Computed values

Q: What does SCAN give for CoPt₂Cu (Pmmm, #47)?
A: The magnetic moment is 0.67 μB/atom.

Experiment gives Mn3Ga (I4/mmm) a saturation moment per atom of 0.25 μB (tetragonal D0_22, approximate value).
Task: estimate the GGA-PBE result for tetragonal Mn₃Ga.
Answer: magnetic moment 0.43 μB/atom